First-principles data

We ran r2SCAN+rVV10 on Ru(10-11) on YTaO4(001) (remark: this method failed a lab check: work of separation) and found that its ideal work of separation is 1.61 J/m².
We ran r2SCAN+rVV10 on BaPdS2(010) on Ca3SiO(110) and found that its ideal work of separation is 1.00 J/m², its smallest cross-interface atomic separation is 2.70 Å and its interface dipole potential is 0.19 eV.